Simulation summary

transition-state theory on r2SCAN+rVV10 run on non-crystalline SiCN hydrogenated to 39 at.% H (cell formula Si₃₆N₂₂C₂₈H₅₄), reaction Si-C + H2S → Si-SH + H-C of one molecule with one Si-C bond, attack at the Si of one SiN1C3 unit, 1.9 Å bond taken as typical, leaving C attached to 1 H and 3 Si at 104°, 110° and 121° to this bond (remark: not checked against measurements; the glass is a bond-switching model; may be several orders of magnitude too high; no tunnelling or back reaction) finished: decadic logarithm of the rate coefficient in s⁻¹ for a molecule in the site neighbouring the bond at 25 °C = -19.1, reaction rate per bond at 25 °C in equilibrium with a gas reservoir at 1 bar (log10 of the value in s⁻¹) = -44.6
rev-vdW-DF2 run on the reaction CoH(PF3)2* → CoH(PF3)* + PF3* on Co(0001) (remark: this method missed its lab check; an earlier saddle may be higher; the saddle is mainly another motion than the bond's breaking) finished: activation energy from the adsorbed reactant = 0.41 eV
r²SCAN run on InGaZnO₄ (amorphous, quench rate = 270 K/ps), In atom (bonded to 6 O; 3.92 Å from the defect) at interstitial H (charge -1; as a hydroxyl; nearest metals Zn at 2.2 Å, Zn at 2.3 Å, In at 2.5 Å, In at 2.6 Å and In at 2.7 Å) (remark: not checked against measurements; a learned potential made the glass; metals trap two of the electrons, and in HSE06 such forms are almost never as stable as charge +1; includes a lasting rearrangement of the glass; without the cell's charged background, about 0.2 eV higher per unit of positive charge; with the core hole its sign may differ) finished: initial-state ΔBE(In 1s) vs. the In mean in the defect-free film = -0.12 eV, initial-state chemical shift of the In 1s XPS binding energy from the same atom's defect-free value = -0.10 eV
r2SCAN+rVV10 run on coherent rutile TiO₂/SnO₂ multilayer with periodic (100) stacking, layer thicknesses of 3 and 3 cation planes, stress-free P2 structure (remark: not checked against measurements) finished: ECoN(Sn) = 6, maximum displacement of tin atoms from their ideal sites = 0.11 Å, maximum displacement of oxygen atoms from their ideal sites = 0.15 Å
ωB97X-D3(BJ) run on transition state of the gas-phase reaction RuO4 + SiH(OSiH3)3 → RuH(O)3(OSi(OSiH3)3), singlet path; second reactant: a molecular model of a hydride; surface modeled: silica finished: imaginary frequency ν‡ (absolute value) = 214 cm-1, length of the extra ruthenium-silicon bond connecting the two reaction partners = 2.82 Å, MBO(Ru–Si) for the additional bond between reactants 1 and 2 = 0.21, overall charge on the first reactant's atoms by Hirshfeld (stockholder) partitioning = 0.10 e
RPA@PBEsol//r2SCAN+rVV10 run on NH₃ adsorbate on non-crystalline SiO₂ with an areal density of 4.1 Si-CH₃ groups per nm², undissociated, 0.69 molecules/nm² (remark: not checked against measurements; one small patch, and a learned potential made the glass) finished: energy of adsorption, negative when adsorption is favorable = -0.27 eV
ωB97M-V//PBE0-D3(BJ) run on gas-phase reaction MoH6 + NH3 → MoH5(NH2) + H2 (remark: not checked against measurements) finished: enthalpy of reaction at 298 K = -87.0 kJ mol⁻¹, Gibbs free energy of reaction at 298 K and 1 bar = -81 kJ mol⁻¹, Gibbs free energy of reaction at 500 K and 1 bar = -78 kJ mol⁻¹, Gibbs free energy of reaction at 700 K and 1 bar = -77 kJ mol⁻¹
TASK on r2SCAN geometries run on Si3Ge (P-4m2) with As on 2.08% of the Si sites (7.5×10²⁰ cm⁻³), ordered alloy, periodic array of neutral dopants, site beside 2 Si and 2 Ge, at the undoped r2SCAN lattice, site symmetry mm2, no spin-orbit coupling (remark: the same calculation in HSE06 missed its lab check; another form is close in energy, and other methods may prefer it) finished: calculated bandgap shift upon doping, measured between the host-like band edges = -0.002 eV
ωB97M(2)//PBE0-D3(BJ) run on gas-phase reaction V(vinyl)Cl3 → VCl3 + vinyl (remark: not checked against measurements) finished: bond dissociation enthalpy, ΔH_298 = 225.7 kJ mol⁻¹
r²SCAN run on NiSi (Pnma), tungsten atom occupying a nickel lattice site (remark: not checked against measurements) finished: ΔEf relative to the most stable W site (Ni-rich limit set by E_f = 0 for a native defect) = 0.02 eV, ΔEf relative to the most stable W site (Si-rich limit set by E_f = 0 for a native defect) = 0.00 eV, E_f − E_f,min for W sites at mid-range chemical potentials = 0.00 eV
PBE0-D3(BJ)//ωB97X-D3(BJ) run on Mo(CO)₅⁻ + N₂ channel of dissociative attachment to Mo(CO)₅(N₂) in the gas phase (remark: not checked against measurements) finished: thermodynamic threshold energy at 0 K = -1.13 eV
PBEsol on HSE06 geometries run on monoclinic HfO₂, tungsten atom occupying a hafnium lattice site, charge -1, spin 3/2, about C1 symmetry, nucleus: W with 7 O at 2.03 to 2.72 Å, part of the defect and with the most spin (remark: transition-metal guests' couplings missed their lab check; the orbital term is left out, and may be large; the isotropic part lacks core polarization) finished: anisotropic ¹⁸³W hyperfine coupling constant b (A∥ = a + 2b) = 2.11 MHz
PBE0-D3(BJ)/SMD//B3LYP-D4 run on aqueous reaction Si(NHSiH₃)(OH)₂-NHSiH₃ + HF + H₃O⁺ (Si–N cleavage, silicon nitride cluster model), with 3 extra water molecules treated explicitly, 1 mol L⁻¹ preassembled etchant, via an associative pathway (remark: this method missed its lab check; rough, as its top isn't a saddle; ωB97M-V's Si-N barriers are far below those from measured etch rates) finished: overall free-energy barrier ΔG‡ (25 °C, largest climb from the reactants or any earlier minimum) = 34.0 kJ mol⁻¹, log10 of the pseudo-first-order Eyring rate constant per bond in s⁻¹ at 25 °C and 1 mol/L preassociated etchant = 6.8
HSE06 (partly with r2SCAN force constants) + T-matrix and Boltzmann transport run on zinc-blende InAs, calcium atom occupying an indium lattice site, defect charge -1, carrier-phonon scattering not included (remark: the same calculation in r2SCAN missed its lab check on dopants that give free carriers; the defect's scattering is probably a little low) finished: defect concentration at which κ_latt(300 K) is 10% below its defect-free value = 4e+18 cm⁻³, defect concentration at which κ_latt(300 K) is 50% below its defect-free value = 8.3e+19 cm⁻³
RPBE//rev-vdW-DF2 run on Ru(cymene)(tmm) adsorbed on Ru(0001) precovered with 5.0 H per nm², 1.59 nm² cell, cymene: p-cymene, tmm: trimethylenemethane (remark: the same calculation in rev-vdW-DF2 missed its lab check on clean surfaces; the search may have missed a lower arrangement of the layer) finished: Ead (negative = bound) = 1.22 eV, ΔE_ads relative to the clean surface (positive = weaker adsorption) = 0.19 eV
r2SCAN ΔSCF on r2SCAN+rVV10 geometries run on Mo(110), with half a layer of O in threefold hollows (2×1), Cl atom (bonded to 3 Mo of the surface) of reacted SiH2Cl2 (split into ClH2Si (on O) and Cl (on Mo)), coverage 0.89 per nm² (remark: not checked against measurements; other products may be lower) finished: Cl 2p3/2 BE shift (after adding the work function of the surface without adsorbates, reference: Cl attached to Si in SiH₂Cl₂ vapor) = -2.28 eV, Cl 2p3/2 XPS shift due to initial-state effects, relative to Si-bound Cl in SiH₂Cl₂ vapor, after adding the work function of the surface without adsorbate = 1.02 eV, final-state contribution to the Cl 2p3/2 core-level shift relative to Cl bonded to Si in gas-phase SiH₂Cl₂, with the work function of the adsorbate-free surface added = -3.30 eV
RPBE on rescaled r2SCAN geometries run on MoSi2 (I4/mmm), free-standing 3.13 nm thick (001) film, 24 atomic layers, both faces Si-terminated and cut 1.29 Å above the next Mo layer, 300 K, current along [010] (remark: not checked against measurements) finished: Sharvin conductance per unit width = 6.97 G₀/nm, area-normalized ballistic conductance = 0.171 ×10¹⁵ S/m², area-normalized ballistic conductance relative to bulk = 1.53, bulk-normalized conductivity (CRTA, same τ as bulk) = 1.33
ωB97M-V//ωB97X-D3(BJ) run on the gas-phase dissociative ionization e⁻ + Zn(Me-amd)2 → Zn(Me-amd) + Me-amd⁺ (rearranged) + 2 e⁻, Me-amd: N,N'-dimethylacetamidinato (remark: not checked against measurements) finished: thermodynamic threshold energy at 0 K = 11.89 eV
optB88-vdW//rev-vdW-DF2 run on surface decomposition of CHNH* to HCN* + H* on the Al termination of RuAl(100) (remark: the same calculation in rev-vdW-DF2 missed its lab check; a much lower path may exist) finished: activation energy from the adsorbed reactant = 1.81 eV
LDA run on wurtzite-type Al₀.₆₇Sc₀.₃₃N with calcium substituted on 8.33% and silicon on 8.33% of the cation sites, fully relaxed, single Al₂₄Sc₁₆Si₄Ca₄N₄₈ SQS, single domain (remark: not checked against measurements) finished: e33 piezoelectric coefficient = 2.94 C m⁻², e31 piezoelectric coefficient = -0.71 C m⁻², e15 piezoelectric coefficient = -0.28 C m⁻², effective piezoelectric stress coefficient e31,f of a clamped film = -3.08 C m⁻²
RPBE on r2SCAN geometries run on CoSi2 (Fm-3m), Cu on Si's site, rich limits set by the pure elements or spontaneous vacancies, ignoring other compounds (remark: not checked against measurements) finished: dissolution energy of Cu from bulk Cu (Co-rich) = 0.85 eV, dissolution energy of Cu from bulk Cu (Si-rich) = 1.47 eV
RPBE//r2SCAN+rVV10 run on fluorinated bixbyite In₂O₃(111), F areal density 3.4 × 10¹⁴ cm⁻², reaction InCl* + 2 F* → In vacancy + InF2Cl(g) at a top In atom (originally bonded to 3 O and 3 F), A = 1.78 nm² per surface cell (remark: not checked against measurements) finished: desorption energy (E_des) of the etch product = 3.46 eV
r2SCAN on HSE06 geometries run on hexagonal La₂O₃, vacant oxygen site, charge -1, spin 1/2, on the O site with 6 La at a mean 2.73 Å, about C3v symmetry, nucleus: O with 4 La at 2.35 to 2.45 Å, 4.63 Å from the atom with the most spin, mean of 3 alike (remark: this charge is never the stable one; the defect's images may have set the spin's place) finished: oxygen-17 quadrupole coupling constant (QCC) = -0.44 MHz, Voronoi spin population of the atom = 0.003 electrons
HSE06 on r2SCAN geometries run on InGaZnO₄ (R3m) containing 3.1×10²¹ cm⁻³ of Zr_Zn defects (25% of Zn sites), host crystal with unmixed Ga and Zn layers at its undoped r2SCAN lattice constants, regularly spaced neutral dopants, without spin-orbit effects (remark: not checked against measurements) finished: Fermi level position above the CBM (pristine host, same electron density, compensating jellium) = 2.959 eV
r²SCAN run on a-InZnO (In:Zn = 1:1), O atom (bonded to 2 In and 2 Zn; 2.78 Å from the defect) at an O vacancy holding two H (charge 0; as two H on metals; the missing O was bonded to 2 In and 1 Zn; nearest metals Zn at 1.9 Å, In at 2.0 Å, In at 2.1 Å, In at 3.1 Å and In at 3.4 Å) (remark: not checked against measurements; a learned potential made the glass; includes a lasting rearrangement of the glass; with the core hole its sign may differ) finished: initial-state ΔBE(O 1s) vs. the O mean in the defect-free film = 0.09 eV, initial-state chemical shift of the O 1s XPS binding energy from the same atom's defect-free value = 0.16 eV
PBEsol ΔSCF on r2SCAN+rVV10 geometries run on bare cubic TaN(100), distorted, Cl atom (bonded to Al) of intact adsorbed AlCl3, coverage 0.65 per nm² (remark: not checked against measurements; the thin slab distorts; the surface is metastable, as it has a lower form; the slab is probably too thin, so it may be 0.4 eV off) finished: Cl 2p3/2 BE shift (after adding the work function of the surface without adsorbates, reference: Cl attached to Al in AlCl₃ vapor) = -2.79 eV
B3LYP-D4/C-PCM with 12 explicit outer waters run on [Sn(C₆H₆O₇)(OH)₂(H₂O)₂] in water, octahedral, singlet, ligand bound by 1 alcohol O and 1 carboxyl O, protonated at carboxyl O ×2; ligand, in any protonation state: citrate finished: mean bond length from Sn to the ligand's alcohol O = 2.063 Å, mean tin–carboxyl oxygen bond length = 2.118 Å, d_avg(Sn–OH) = 2.024 Å, average Sn–OH₂ bond length = 2.149 Å, number of hydrogen bonds donated to outer-sphere water molecules = 6, no. of H-bonds accepted from outer H₂O = 5
LAK on r2SCAN geometries run on amorphous Ga-Zn oxide (Ga:Zn = 1:5), Zn atom (bonded to 5 O at 1.95 to 2.31 Å), defect-free, quenched sample 2 (remark: such values missed their lab check; a learned potential made the glass; the sign means little, as η is near 1) finished: zinc-67 quadrupolar coupling C_Q = -14.1 MHz
r²SCAN run on Ge-I, hydrogen interstitial next to a vacancy, at the measured lattice, charge -3, C3v symmetry, local vibrational mode: the highest of 2, mainly a stretch of Ge-H (remark: the cell may be too small) finished: anharmonic fundamental wavenumber without mode coupling = 1906 cm-1, anharmonic first-overtone frequency = 3696 cm-1, anharmonic fundamental wavenumber with deuterium substituted for hydrogen = 1380 cm-1, anharmonic H/D frequency ratio = 1.381, relative anharmonic shift from the harmonic wavenumber = -5.5 %
B2GP-PLYP-D3(BJ)//ωB97X-D3(BJ) run on gas-phase dissociation SiCl2(SMe) → SiCl2 + SMe (remark: not checked against measurements) finished: dissociation energy at 0 K = 1.95 eV
B2GP-PLYP-D3(BJ)//ωB97X-D3(BJ) run on gas-phase dissociative electron attachment e⁻ + BH2(NEt2) → BH2⁻ + NEt2 (remark: not checked against measurements; a ground state's spin is unsure) finished: thermodynamic threshold energy at 0 K = 5.40 eV
CCSD(T)//ωB97X-D3(BJ) run on dissociative attachment of a free electron to BHI (gas phase, products BI⁻ and H) (remark: not checked against measurements) finished: thermodynamic threshold energy at 0 K = 2.25 eV